Simulation summary

Formula	System	Functional	Remark	IR intensity per cell with the field normal to the surface [km/mol]
otherwise H-passivated Si(001)-(2×1) surface	band of the wag of BH2 bonded to Ge and Si (one mode per cell) at the reacting site after the step B2H6(g) → BH3* + BH3(g) (at the two atoms of one dimer (bare Si and bare Ge)), simulation cell of 2.4 nm²	rev-vdW-DF2	not checked against measurements; the product may have lower forms	0.1
OH-terminated amorphous SiO2 (4.1 OH nm⁻²)	band of the Hf-N stretch of N bonded to two C and Hf (mixed with the rock of CH3 bonded to C; 2 modes per cell) at the reacting site after the step O-H* + O-Hf(NEtMe)3* → (O)2Hf(NEtMe)2* + HNEtMe (earlier: Hf(NEtMe)4 binds at O-H and loses NEtMe as HNEtMe), simulation cell of 1.5 nm²	PBEsol	not checked against measurements; one small patch, and a learned potential made the glass; the product may have lower forms	14